Computed values

## β-NaFeO2-type MgSiN2, point defect Ca_Mg, 1 in 8
MACE-MPA-0 (machine-learned potential) results
ΔE_sub: 0.24 eV

## tetragonal ScNbGe (P4/nmm, tetragonal), (0 0 1) surface plane, 22.1 Å film
DFT (r2SCAN) results
density of states within about 0.2 eV of the Fermi energy: 0.870 states/eV per atom

## rhombohedral Ir2Ni3 (R-3m, rhombohedral), (10-11) surface plane, 6.8 Å film
DFT (r2SCAN) results
net spin moment: 0.68 μB per atom

## trigonal Ga2Al2NP3 (P3m1, trigonal)
DFT (r2SCAN) results
computed largest gap near EF: 0.559 eV
computed occupied-unoccupied gap: 0.559 eV

## Sc4FeCo3 (I4/mmm), (100) surface, 8.7 Å film
hybrid DFT (HSE06) results
remark: doubtful
spin polarisation of the electronic states near the Fermi level: 22.79 %

## SrSiO3 (Pm-3m), Zn substituting for Si, 1 in 8
DFT (r2SCAN) results
remark: doubtful: the moment doesn't fit the electron count, so bands are partly filled on this k-mesh
computed largest gap near EF: 4.228 eV
computed occupied-unoccupied gap: 0.000 eV

## WCr5 (C2/m), (110) surface, 11.0 Å film
hybrid DFT (HSE06) results
remark: doubtful: it includes the strain energy of another functional's geometry
surface energy per unit area: 3.91 J m⁻²

## Ag5BiTe6 (C2/m)
DFT (PBEsol) results
bulk modulus B0: 69 GPa

## Ni3Ti-type TiPt3, point defect Ag_Pt (site 2 of 2), 1 in 24
DFT (r2SCAN) results
density of states within about 0.4 eV of the Fermi energy: 0.536 states/eV per atom

## trigonal Ba3SrNb2O9 (P-3m1, trigonal), point defect Pt_Nb, 1 in 4
DFT (r2SCAN) results
computed largest gap near EF: 2.788 eV
computed occupied-unoccupied gap: 0.000 eV

## tetragonal Ti4CrN5 (I4/mmm, tetragonal), (0 0 1) surface plane, 10.4 Å film
HISS results
remark: not the ground state; doubtful: it includes the strain energy of another functional's geometry
surface energy per unit area: 1.75 J m⁻²

## monoclinic In7P4As3 (Cm, monoclinic), point defect Hg_In (site 3 of 7), 14.3% Hg
DFT (r2SCAN) results
unit-cell parameter a: 18.48 angstrom
unit cell dimension b: 4.221 angstrom
unit-cell parameter c: 10.37 angstrom
doped-site bond distance d_avg, averaged over the 4 nearest neighbours: 2.588 angstrom
change in average atomic volume: -0.377 %

## tetragonal Zr2InGa2 (P4/mbm, tetragonal), point defect Ge_Ga, 1 in 12
DFT (r2SCAN) results
ΔE_sub: 0.14 eV

## cubic Cs3KAu4 (Im-3m, cubic)
PET-OMAD-S+D3(BJ) (machine-learned potential) results
atomic volume: 31.1 Å³/atom

## cubic Fe14CoPt (Pm-3m, cubic), point defect Pt_Fe[0] (site 3 of 3), 32-atom cell, from the pure elements
r²SCAN+rVV10 results
remark: doubtful: it includes the strain energy of another functional's geometry
defect formation enthalpy ΔHf: -0.88 eV

## hexagonal MgTi5 (P-6m2, hexagonal), (11-20) surface plane, 8.8 Å film
DFT (r2SCAN) results
work function φ: 3.37 eV